First-principles data

At the r²SCAN level, VRhIr2 in Amm2, orthorhombic shows a mean Bader basin volume (V) of 8.6 Å³, a mean Bader basin volume (Rh) of 14.1 Å³ and a mean Bader basin volume (Ir) of 15.9 Å³.
According to r²SCAN, WNi5Zn4 in P4/mmm, tetragonal has a bulk modulus of 188 GPa.
At the r²SCAN level, FeNi6Ge in P4/mmm, tetragonal shows a magnetisation of 0.84 T and a spin polarisation at Fermi level of -57 %.
At the HSE06 level, Ag3InBr2F6 in C2/m, monoclinic shows a calculated band gap of 0.24 eV.